Calculations on CoAg (space group No. 166) (without spin polarization) with DFT (PBEsol) yield an average volume per atom of 13.3 A^3/atom. Calculations on CrAsS$_4$ (space group No. 12) (starting from the C2 structure) with hybrid DFT (HSE06) yield a maximum site-projected spin moment of 2.928 μB. With MACE-MPA-0 (machine-learned potential), we obtain for Ni$_4$AgGa (space group No. 65) a lowest optical-branch frequency at the BZ center (negative for an imaginary mode) of 114.2 cm⁻¹. With AM05, we obtain for Sc$_4$BiSe$_3$ (space group No. 139) an average volume per atom of 21.6 A^3/atom. Calculations on Ca$_2$TeSO$_8$ (space group No. 115) with DFT (r2SCAN) yield an average volume per atom of 29.0 A^3/atom. Calculations on In$_2$Al$_3$N$_4$Sb (space group No. 44) with PET-OMat-S (machine-learned potential) yield a formation energy from the elements of -0.42 eV atom⁻¹. Calculations on ordered AlP$_{0.4}$As$_{0.6}$ (space group No. 119) (external pressure of 1 GPa) with DFT (PBEsol) yield an average volume per atom of 21.6 A^3/atom. Calculations on ordered In$_{0.75}$Ga$_{0.25}$P$_{0.25}$As$_{0.75}$ (space group No. 156) (biaxial ε$_∥$ = +0.75%, (0001) plane) with DFT (PBEsol) yield an E(ε) − E(0) of 1.115 meV/atom and an avg. in-plane stress (+ = tension) of 0.943 GPa. Calculations on ordered Sn$_2$ZnS$_{1.5}$Se$_{1.5}$ (space group No. 12) with DFT (PBEsol) yield an average volume per atom of 22.5 A^3/atom. Calculations on MoAg (space group No. 221) with hybrid DFT (HSE06) (remark: doubtful: it includes the strain energy of another functional's geometry) yield a total-energy difference E − E_Pmma of 548.6 meV/atom. With DFT (r2SCAN), we obtain for Hf$_2$AlN (space group No. 166) (constrained to the Hf$_2$GaN lattice) a mean NN distance of 2.388 Å and an average nearest-neighbor distance at the 12-coordinate Al site of 3.038 Å. With EV93, we obtain for Au$_2$HgSiSeTe$_3$ (space group No. 1) a m$_h$* (harmonic average over directions) of 0.458 m_e. Calculations on Ti$_8$AgPdZn$_2$ (space group No. 139) with optB86b-vdW yield an average DOS within approximately ±0.4 eV of the Fermi level of 0.800 states/eV per atom. Calculations on Co3Bi (space group I4/mmm) with PBEsol+DMFT yield a largest long-lived d-shell local moment in the paramagnetic state of 1.212 μB, a largest equal-time local magnetic moment of any d shell of 1.684 μB and a quasi-particle mass in units of the bare band mass of 2.873. Calculations on As$_2$S$_2$Se (space group No. 71) with DFT-LDA yield an average volume per atom of 21.3 A^3/atom. Calculations on NbMoSe$_4$ (space group No. 6) with rVV10 (remark: without LO-TO splitting) yield a highest Γ-point phonon frequency of 285 cm⁻¹. Calculations on HfGeSi2O8 (space group I-4m2) with DFT-LDA (remark: doubtful: it includes the strain energy of another functional's geometry) yield a formation energy from the elements of -2.82 eV atom⁻¹. Calculations on C$_2$H$_7$N$_3$Se$_2$ (space group No. 2) with vdW-DF2 (remark: doubtful) yield a m$_h$* (harmonic average over directions) of 2.658 m_e. Calculations on Sr$_2$IrZn (space group No. 11) with PET-OMat-S (machine-learned potential) yield an isotropic shear modulus μ (Hill approximation) of 19.78 GPa, a Hill-averaged Young's modulus of 49.58 GPa, a Poisson's ratio (Hill) of 0.254, a longitudinal acoustic velocity (polycrystalline average) of 3.066 km s⁻¹, a transverse sound velocity v$_t$ of the polycrystalline aggregate of 1.762 km s⁻¹ and a Debye temperature from elastic wave velocities of 191.4 K. With DFT (r2SCAN), we obtain for TiNb$_4$C$_4$ (space group No. 87) a formation energy from the elements of -0.79 eV atom⁻¹. With DFT (r2SCAN), we obtain for SnGe7 (space group P-4m2) a unit-cell parameter a of 4.090 Å, a lattice parameter c of 11.61 Å, a crystal density of 5.363 g/cm³ and a mean NN distance of 2.492 Å. With hybrid DFT (HSE06), we obtain for YCo$_2$Al$_2$ (space group No. 139) an average DOS within approximately ±0.2 eV of the Fermi level of 0.479 states/eV per atom, an isotropic shear modulus μ (Hill approximation) of 36.04 GPa, a Hill-averaged Young's modulus of 98.65 GPa, an elastic tensor component C$_{11}$ of 165.7 GPa, an elastic tensor component C$_{12}$ of 94.87 GPa and an elastic tensor component C$_{13}$ of 104.9 GPa. With GFN1-xTB (tight binding), we obtain for a sheet of MoSSe an average in-plane Young's modulus of the sheet of 76.30 N/m. Calculations on ordered In$_{0.25}$Ga$_{0.25}$Al$_{0.5}$P (space group No. 160) with DFT (PBEsol) yield a calculated minimum direct energy gap of 1.222 eV. With PET-OMat-S+D3(BJ) (machine-learned potential), we obtain for C$_{12}$H$_{18}$Cd$_2$Cl$_4$N$_6$Se$_2$ (space group No. 2) a lowest optical-branch frequency at the BZ center (negative for an imaginary mode) of -46.02 cm⁻¹. With DFT (r2SCAN), we obtain for YInCu2O2Se2 (space group P4mm) an average volume per atom of 16.3 A^3/atom. With DFT (PBEsol), we obtain for MnGa2Se4 (space group I-4) (spins parallel) a magnetic moment of 0.71 Bohr magnetons per atom. With DFT (PBEsol), we obtain for Mg$_2$Hg$_3$ZnS$_6$ (space group No. 156) (external pressure of 2 GPa) a m$_h$* (harmonic average over directions) of 0.284 m_e. With DFT (r2SCAN), we obtain for Na$_5$H$_4$F (space group No. 166) (biaxial ε$_∥$ = -0.5%, (0001) plane) an average volume per atom of 13.1 A^3/atom. With EAM (force field), we obtain for FePd3Cu (space group Cmcm) a lowest optical-branch frequency at the BZ center (negative for an imaginary mode) of 86.95 cm⁻¹. With DFT (PBEsol), we obtain for Sc$_2$RuNi (space group No. 225) a formation energy from the elements of -0.55 eV atom⁻¹. Calculations on CaZnAs (space group C2/m) with DFT-LDA yield a calculated minimum direct energy gap of 0.739 eV.